Computed values

Within r2SCAN+rVV10 on r2SCAN geometries, an Rh atom dissolved interstitially in amorphous As2Se3 (charge q = +1, average of all cells) (remark: the same calculation in r2SCAN missed its lab check; a learned potential made the glass; the guest binds to a flaw of the glass in some cells; a lower path may be missing) is found to have a barrier to migrate 10 Å from its lowest site of 1.70 eV.